Computed values

| Compound | Symmetry | Method | Modulus of elasticity in shear [GPa] | Elastic modulus (E) [GPa] |
|---|---|---|---|---|
| Cu8Cd4Sn3RuTe8Se8 | Imm2 | r2SCAN+rVV10 | 21 | 56 |
| tetragonal YZrBi | I4/mmm | r2SCAN+rVV10 | 43 | 109 |
| LaRh3B2 | P6/mmm | r²SCAN | 97 | 253 |
| tetragonal ZnAlBS$_4$ | I-4 | r2SCAN+rVV10 | 36 | 93 |